Crystal; Space group; System; Functional; Remark; Result; experimental value
corundum-type titanium sesquioxide; R3̄c; (0001) surface, 4.6 Å film; DFT-PBEsol; -; WF 3.35 eV; Ti2O3 (R-3c): work function = 3.9 eV (single crystal, (10-12) face, UHV cleaved)
B₄SbAs₃; P4̄3m; -; DFT-PBEsol; -; compression modulus 129 GPa; -
MnZn; Pm-3m; (110) surface, 8.3 Å film; DFT-PBEsol; -; specific surface energy 1.86 J m-2; -
Zr₂NbN₃; P3̄m1; (101̄0) surface, 8.3 Å film; DFT-PBE; doubtful: it includes the strain energy of another functional's geometry; specific surface energy 2.54 J m-2; -